Simulation summary

| compound | system | functional | remark | isotropic ⁵⁵Mn hyperfine coupling a [MHz] | axial ⁵⁵Mn hyperfine coupling b (A∥ = a + 2b) [MHz] |
|---|---|---|---|---|---|
| gallium nitride (GaN) | Mn_Ga-Si_Ga pair, charge 0, spin 5/2, about Cs symmetry, nucleus: Mn with 4 N at 2.07 to 2.13 Å, part of the defect and with the most spin | r2SCAN on HSE06 geometries | transition-metal guests' couplings missed their lab check; the orbital term is left out, and may be large | -74.4 | -1.04 |